Simulation summary

formula & symmetry & case & method & remark & result \\
\hline
IrO₂ (iridium(IV) oxide) & P4₂/mnm & rutile-type, [001] shear of (010) planes, otherwise stress-free & RPBE & - & true (Cauchy) shear stress when sheared by 21% 22.1 GPa; true (Cauchy) shear stress when sheared by 24.5% 25.1 GPa; true (Cauchy) shear stress when sheared by 28% 27.6 GPa; true (Cauchy) shear stress when sheared by 31.5% 29.8 GPa; true (Cauchy) shear stress when sheared by 35% 31.0 GPa; true (Cauchy) shear stress when sheared by 38.5% 31.6 GPa \\
Pt (platinum) & Fm3̄m & sheared along [11̄0] on (110), cell otherwise free to relax & PBEsol & sensitive to the electronic smearing & true (Cauchy) shear stress when sheared by 1.4% 0.72 GPa; true (Cauchy) shear stress when sheared by 3.5% 1.76 GPa \\
CuBe & Pm3̄m & sheared along [001] on (110), cell otherwise free to relax & PBEsol & past the first instability in r2SCAN & true (Cauchy) shear stress when sheared by 14% 15.0 GPa; true (Cauchy) shear stress when sheared by 17.5% 17.0 GPa; true (Cauchy) shear stress when sheared by 21% 17.9 GPa; true (Cauchy) shear stress when sheared by 24.5% 18.0 GPa; true (Cauchy) shear stress when sheared by 28% 17.5 GPa \\
Sn (elemental tin) & I4₁/amd & white-tin-type structure, (110)[001] shear, other stresses relaxed & PBEsol & - & true (Cauchy) shear stress when sheared by 1.4% 0.34 GPa; true (Cauchy) shear stress when sheared by 3.5% 0.82 GPa; true (Cauchy) shear stress when sheared by 7% 1.48 GPa \\
TiSi₂ (titanium disilicide) & P6₂22 & C40 structure, (0001)[011̄0] shear, all other stress components relaxed & r2SCAN & - & true (Cauchy) shear stress when sheared by 1.4% 1.42 GPa; true (Cauchy) shear stress when sheared by 3.5% 3.50 GPa; true (Cauchy) shear stress when sheared by 7% 6.79 GPa; true (Cauchy) shear stress when sheared by 10.5% 9.59 GPa; true (Cauchy) shear stress when sheared by 14% 11.5 GPa; true (Cauchy) shear stress when sheared by 17.5% 12.7 GPa \\
AlAs (aluminium arsenide) & F4̄3m & sheared along [1̄1̄2] on (111), cell otherwise free to relax & PBEsol & - & true (Cauchy) shear stress when sheared by 21% 8.18 GPa; true (Cauchy) shear stress when sheared by 24.5% 9.25 GPa; true (Cauchy) shear stress when sheared by 28% 9.83 GPa \\
WSe₂ (tungsten(IV) selenide) & P6₃/mmc & 2H, relaxed (pure) shear in the (0001)[11̄00] system & r²SCAN+rVV10 & - & true (Cauchy) shear stress when sheared by 6.1% 0.57 GPa; true (Cauchy) shear stress when sheared by 7% 0.48 GPa; true (Cauchy) shear stress when sheared by 10.5% -0.10 GPa \\
TiO₂ (titanium(IV) oxide) & P4₂/mnm & rutile-type, [001] shear of (010) planes, otherwise stress-free & PBEsol & past the first instability in r2SCAN & true (Cauchy) shear stress when sheared by 24.5% 24.7 GPa; true (Cauchy) shear stress when sheared by 28% 26.6 GPa; true (Cauchy) shear stress when sheared by 31.5% 27.7 GPa; true (Cauchy) shear stress when sheared by 33% 27.8 GPa; true (Cauchy) shear stress when sheared by 35% 27.7 GPa; true (Cauchy) shear stress when sheared by 38.5% 25.8 GPa \\
NaCl (common salt) & Fm3̄m & sheared along [11̄0] on (110), cell otherwise free to relax & r2SCAN & past the first instability in r2SCAN & true (Cauchy) shear stress when sheared by 20.1% 3.04 GPa; true (Cauchy) shear stress when sheared by 21% 3.06 GPa; true (Cauchy) shear stress when sheared by 22.4% 3.06 GPa; true (Cauchy) shear stress when sheared by 24.5% 3.05 GPa; true (Cauchy) shear stress when sheared by 28% 2.93 GPa \\
InSb (indium monoantimonide) & F4̄3m & sheared along [112̄] on (111), cell otherwise free to relax & PBEsol & - & true (Cauchy) shear stress when sheared by 1.4% 0.23 GPa; true (Cauchy) shear stress when sheared by 3.5% 0.56 GPa; true (Cauchy) shear stress when sheared by 7% 1.03 GPa; true (Cauchy) shear stress when sheared by 10.5% 1.44 GPa; true (Cauchy) shear stress when sheared by 14% 1.76 GPa; true (Cauchy) shear stress when sheared by 17.5% 2.02 GPa \\
HfN (hafnium(III) nitride) & Fm3̄m & sheared along [112̄] on (111), cell otherwise free to relax & r2SCAN & past the first instability in r2SCAN & true (Cauchy) shear stress when sheared by 28% 39.2 GPa; true (Cauchy) shear stress when sheared by 31.5% 40.5 GPa; true (Cauchy) shear stress when sheared by 35% 41.7 GPa; true (Cauchy) shear stress when sheared by 38.5% 42.2 GPa; true (Cauchy) shear stress when sheared by 42% 42.5 GPa; true (Cauchy) shear stress when sheared by 45.5% 42.7 GPa \\
AlSb (aluminium antimonide) & F4̄3m & sheared along [112̄] on (111), cell otherwise free to relax & PBEsol & - & true (Cauchy) shear stress when sheared by 1.4% 0.32 GPa; true (Cauchy) shear stress when sheared by 3.5% 0.79 GPa; true (Cauchy) shear stress when sheared by 7% 1.47 GPa; true (Cauchy) shear stress when sheared by 10.5% 2.04 GPa; true (Cauchy) shear stress when sheared by 14% 2.52 GPa; true (Cauchy) shear stress when sheared by 17.5% 2.89 GPa \\
Ag₃Sn & Pmmn & Strukturbericht D0_a, b < c < a setting, shearing along [010] on (001), other stresses held at zero & r2SCAN & - & true (Cauchy) shear stress when sheared by 1.4% 0.43 GPa; true (Cauchy) shear stress when sheared by 3.5% 1.05 GPa; true (Cauchy) shear stress when sheared by 7% 1.89 GPa; true (Cauchy) shear stress when sheared by 8.8% 2.19 GPa; true (Cauchy) shear stress when sheared by 10.5% 2.40 GPa; true (Cauchy) shear stress when sheared by 12.2% 2.47 GPa \\
InP (indium monophosphide) & F4̄3m & ordered alloy formed by replacing 1 out of every 8 In atoms with Be, In₇BeP₈ (F4̄3m), uncharged cell, pure shear stress on (111) along [112̄], other stresses zero & PBEsol & - & true (Cauchy) shear stress when sheared by 42% 3.92 GPa \\
AuSn & P63/mmc & NiAs-type structure, in shear on (10-10) along [-12-10], other stresses relaxed & PBEsol & - & true (Cauchy) shear stress when sheared by 21% 2.57 GPa; true (Cauchy) shear stress when sheared by 24.5% 2.63 GPa; true (Cauchy) shear stress when sheared by 26.2% 2.69 GPa; true (Cauchy) shear stress when sheared by 28% 2.84 GPa \\
RuSi (ruthenium monosilicide) & Pm3̄m & sheared along [1̄1̄1] on (123), cell otherwise free to relax & r2SCAN & past the first instability in r2SCAN & true (Cauchy) shear stress when sheared by 17.5% 19.0 GPa; true (Cauchy) shear stress when sheared by 21% 19.0 GPa; true (Cauchy) shear stress when sheared by 24.5% 18.6 GPa \\